Simulation summary

IrNi2 in I4/mmm, (001) surface, 5.1 Å film by HSE06 → workfunction 4.9 eV
Li4NpO5 in I4/m, neutral Li self-interstitial, 30-atom cell, from the pure elements by MACE-MPA-0 (machine-learned potential) → formation energy E_f -0.7 eV
SrMg9Ag2 in P6/mmm, Pb-on-Ag substitution, 1 in 12 by BEEF-vdW (remark: doubtful: it includes the strain energy of another functional's geometry) → substitution energy E_sub 0.4 eV
Ag2CuVTe4 in P-42m by r²SCAN → lattice constant a 6.364 Å, unit-cell edge length c 5.976 Å
Pd2AgCu5 in I4/mmm, Au-on-Cu substitution (next to 2 Ag, 6 Cu and 4 Pd), 1 in 20 by PET-MAD-S 1.6 (machine-learned potential) → substitution energy E_sub 0.0 eV
half-Heusler ZrIrAs in F-43m, (110) facet, 4.3 Å film by HSE12s (remark: doubtful: it includes the strain energy of another functional's geometry) → surface formation energy 1.8 J m-2
MgPb2S3 in P-3m1 by HSE06 → computed largest Eg near the Fermi energy 0.941 eV, computed highest occupied to lowest unoccupied eigenvalue gap 0.941 eV
ordered Ga0.25Al0.75As0.5Sb0.5 in Cm by PET-OMat-S (machine-learned potential) → G_VRH 32.90 GPa, modulus of elasticity (Hill average) 82.49 GPa, Poisson's ratio (Voigt–Reuss–Hill average) 0.254, Vickers hardness (empirical model) 4.968 GPa, longitudinal wave speed cL in a polycrystal 4.859 km/s, S-wave velocity of the polycrystalline material 2.792 km/s